GGA-PBEsol predicts that Ce2O2Te in I4/mmm has a net magnetization of 0.40 μ_B/atom.